Simulation summary

Q: What does r²SCAN give for the tetragonal Li2KSbSe4(100) surface in I-42m (10.5 Å slab)?
A: The calculated band gap is 1.83 eV.

Task: estimate the LDA result for the monoclinic SnGe3(100) surface in C2 (d_slab = 16.7 Å, hydrogen termination).
Answer: calculated band gap 0.27 eV

Q: What does HSE06 give for tetragonal Al2NbTi in P4/mmm?
A: The calculated band gap is 0.00 eV.

Q: What does SOGGA11 give for tetragonal Rh2Mn2ZrHfGe2 in P-4m2?
A: The calculated band gap is 0.15 eV.